First-principles data

ZrS (P4/nmm) (+1% uniaxial strain along [100]) was studied in DFT (r2SCAN), where its density of states within about 0.2 eV of the Fermi level equals 0.648 states/eV per atom, its mean Fermi velocity equals 4.757 10⁵ m/s, its energy relative to the unstrained cell equals 0.464 meV/atom and its uniaxial stress, positive in tension equals 0.878 GPa.

Cr4ZrSe8 (P-3m1) (+0.75% biaxial strain in the (0001) plane) was studied in DFT (PBEsol), where its strain normal to the (0001) plane equals -0.577 %.

rhombohedral CsOsF6 (R-3m) (-0.5% uniaxial strain along [1-100]) was studied in OFR2, where its largest spin moment on one atom equals 2.154 μB.

rhombohedral Pb2Sn2MgTe5 (R3m) was studied in PET-OMat-S (machine-learned potential), where its shear modulus (Hill average) equals 18.55 GPa, its Young's modulus (Hill average) equals 48.02 GPa, its elastic constant C11 equals 59.42 GPa, its elastic constant C12 equals 23.87 GPa, its elastic constant C13 equals 31.70 GPa and its elastic constant C33 equals 56.39 GPa.

Within DFT (PBEsol), monoclinic Na2AuCoO4 (Pm) (at 4 GPa) is found to have a longest distance from Au to its first shell of neighbours of 1.979 Å and a change in volume of -9.547 %.

tetragonal CaVO2H (P4/mmm) was studied in DFT (PBEsol), where its volume equals 10.1 Å³/atom.

Within DFT (r2SCAN), hexagonal TaW4MoN6 (P-6m2) is found to have a lattice constant a of 2.878 Å, a lattice constant c of 17.30 Å, a density of 14.68 g/cm³ and a mean distance to the nearest neighbour of 2.182 Å.

Within DFT (LDA), rhombohedral SiCl3 (R-3) (at 1 GPa) is found to have a computed smallest direct gap of 4.785 eV.